Calculations on ZnGeF6 (P-31c) with r2SCAN (remark: doubtful) yield an orientationally averaged effective hole mass (harmonic average) of 5.489 m₀.
With HSEsol, we obtain for the Zn-Zr-In compound ZnZr4In5 (P4/mmm, no. 123) a near-Fermi-level density of states (DOS, window half-width ≈ 0.2 eV) of 0.472 states/eV per atom.
Calculations on B3Ga2N5 (Cm, no. 8) (under biaxial strain of -1.5% in the (010) plane) with evGW0@PBEsol yield a calculated min. direct gap of 5.266 eV.
With BEEF-vdW, we obtain for LiSmPd2P2 (lithium samarium palladium phosphide) (P-3m1, no. 164) a net spin moment of 0.93 μB/atom.
With TPSS, we obtain for TaGe (tantalum germanide) (P63/mmc, no. 194) a mean atomic volume of 21.5 Å³ per atom.
Calculations on Ti3MoSe6 (titanium molybdenum selenide) (R-3, no. 148) with SevenNet-l3i5 (machine-learned potential) yield a lowest zone-center optical phonon frequency (negative if imaginary) of 77.94 1/cm.
Calculations on the Y-Au-Ag compound YAuAg (I4mm, no. 107) with HISS yield a near-Fermi-level density of states (DOS, window half-width ≈ 0.2 eV) of 0.287 states/eV per atom and a ⟨v_F⟩ of 7.656 10⁵ m/s.
With PBEsol, we obtain for PuCl3 (plutonium chloride) (P63/mmc, no. 194) a net spin moment of 1.25 μB/atom.
Calculations on CaLaCo4Ge4 (P4/mmm) with PBEsol yield a near-Fermi-level density of states (DOS, window half-width ≈ 0.2 eV) of 0.719 states/eV per atom, a Hill-averaged shear modulus G_H of 66.01 GPa, an E_VRH of 166.4 GPa, an elastic stiffness c11 of 201.2 GPa, an elastic stiffness c12 of 71.21 GPa and an elastic stiffness c13 of 86.34 GPa.
Calculations on Sn3Pt2S10 (tin platinum sulfide) (P-3m1, no. 164) with r²SCAN+D3(BJ) yield a formation energy of -0.54 eV per atom.
Calculations on the Co-Pt-Ti-Al compound CoPt3Ti3Al (C222, no. 21) (fixed CoAg3Ti3Al cell) with OFR2 yield a near-Fermi-level density of states (DOS, window half-width ≈ 0.2 eV) of 0.740 states/eV per atom.
With MACE-MPA-0 (machine-learned potential), we obtain for Hf3Ti2C2N3 (R3m) a lowest zone-center optical phonon frequency (negative if imaginary) of 77.23 1/cm.
With SOGGA, we obtain for ordered InAs0.25Sb0.75 (I-42m, no. 121) an elastic stiffness c44 of 28.84 GPa, a Hill-averaged Poisson ratio of 0.301, an empirical Vickers hardness estimate of 3.278 GPa, a longitudinal sound velocity v_l (polycrystalline) of 3.646 km s⁻¹, an isotropic aggregate V_S of 1.946 km s⁻¹ and a Debye characteristic temperature from elastic data of 202.7 K.
With r²SCAN+rVV10, we obtain for MoRe2Se4Te2 (P3m1, no. 156) a density ρ of 8.217 g/cm^3, an average nearest-neighbor distance of 2.577 angstrom, an a of 3.457 angstrom, a unit-cell parameter c of 20.29 angstrom and an avg. NN distance at the Re site (6 neighbors) of 2.513 angstrom.
With MACE-MPA-0 (machine-learned potential), we obtain for the V-Mo compound V4Mo3 (R-3m, no. 166) a mean atomic volume of 14.4 Å³ per atom.
Calculations on Ge4SeSn3Te6 (C2/m, no. 12) with r2SCAN yield an a of 13.84 angstrom, a lattice parameter b of 6.112 angstrom, a unit-cell parameter c of 9.623 angstrom, a density ρ of 6.146 g/cm^3, an average nearest-neighbor distance of 2.893 angstrom and a β angle of the conventional unit cell of 98.09 degrees.
With rev-vdW-DF2, we obtain for S3Se3SnZr2 (R3, no. 146) a 50th-percentile optical transition energy of 2.399 eV.
Calculations on ordered Sr1.5Ca1.5Zn (P2/m, no. 10) with r2SCAN yield a near-Fermi-level density of states (DOS, window half-width ≈ 0.4 eV) of 0.923 states/eV per atom and an energy per atom referenced to the Pmma atomic arrangement of -1.573 meV per atom.
With HSE06, we obtain for the Co-Zn-In compound Co4ZnIn3 (P4/mmm, no. 123) a mean atomic volume of 13.8 Å³ per atom.
Calculations on Ta5Mn4Ni (P4/mmm) (+3% biaxial strain in the (001) plane) with r²SCAN+SOC (remark: doubtful) yield a near-Fermi-level density of states (DOS, window half-width ≈ 0.2 eV) of 0.584 states/eV per atom.
Calculations on K3Se3TaTe (Cmc21, no. 36) with r2SCAN yield an orientationally averaged effective hole mass (harmonic average) of 1.020 m₀.
Calculations on MnFe2MgN (manganese iron magnesium nitride) (P4/mmm, no. 123) with WC yield a net spin moment of 0.78 μB/atom.
Calculations on Mn7Ga2O6 (C2/m) with HSE06 yield a formation energy of -1.32 eV per atom.
Calculations on ordered AgZnAl0.5Ga0.5Se3 (P1, no. 1) ([010] axis strained uniaxially by -4.5%) with r2SCAN yield an orientationally averaged effective hole mass (harmonic average) of 0.847 m₀, a total energy per atom referenced to zero strain of 9.415 meV per atom and a σ (uniaxial, tension positive) of -2.645 GPa.
Calculations on ordered Rb2Na0.5Li0.5BP2 (Cm, no. 8) with r²SCAN+rVV10 yield a mean atomic volume of 27.5 Å³ per atom.
With r2SCAN, we obtain for the Zr-Hg-Al compound Zr2HgAl (I4/mmm, no. 139) a calculated band-gap energy of 0.00 eV.
With BEEF-vdW, we obtain for Co7Au (Fm-3m) a net spin moment of 1.51 μB/atom.
With TPSS, we obtain for TaTiW2 (P4/mmm) a calculated band-gap energy of 0.00 eV.
In experiments on SnS (herzenbergite, Pnma) at ambient pressure, the band gap is 1.1 eV (indirect). With revTPSS, we obtain for rock-salt SnS (Fm-3m) (at 3 GPa) a calculated band-gap energy of 0.00 eV.
With LDA+U, we obtain for MgO6PV (Cm, no. 8) a calculated min. direct gap of 2.336 eV.
Calculations on the Ta-W compound Ta5W3 (Im-3m, no. 229) with optB86b-vdW yield a mean atomic volume of 17.1 Å³ per atom.
Calculations on Pb2ZnS3 (lead zinc sulfide) (Amm2, no. 38) with SevenNet-0 (machine-learned potential) yield a formation energy of -0.44 eV per atom.